DFT results

Q: What does HISS give for Li2PtSn (F-43m)?
A: The density of states within about 0.2 eV of the Fermi level is 0.275 states/eV per atom and the mean Fermi velocity is 11.52 10⁵ m/s.